DFT results

PBEsol predicts that CuAg3Zn2Si2S8 in P1 (uniaxial strain ε = -2% along [010]) has a calculated smallest direct gap of 1.262 eV.

r²SCAN predicts that Cd2Sn2SiO8 in C2/m (7.5 GPa) has a volume of 12.0 Å³/atom.

r²SCAN predicts that Mn5SeTe4 in I-4m2 (↑↓↑↓ spin stacking of (110) planes) has a net moment of 0.00 μB/atom.

HSE06 predicts that Cd7BeS6Se2 in P3m1 has a calculated band gap of 1.67 eV.

PBEsol gives SrPd2SnP in I4mm (+2.4% biaxial strain in the (001) plane) a density of states within about 0.2 eV of the Fermi level of 0.412 states/eV per atom, an energy relative to the unstrained cell of 7.371 meV/atom and a mean in-plane stress, positive in tension of 2.526 GPa.

HSE06+BSE gives CsAg2CdF5 in Immm a binding energy of the lowest direct exciton of 1.042 eV.

HSE06 gives Cd4HgS4Te in Cm ((001) plane strained biaxially by +1.6%, remaining dimensions unchanged) (remark: doubtful: two programs disagree under PBEsol) an energy relative to the unstrained cell of 4.496 meV/atom.

PET-OMat-S (machine-learned potential) predicts that Ti3NbC2N2 in R3m (uniaxial strain ε = -4.5% along [11-20]) has a volume of 10.0 Å³/atom.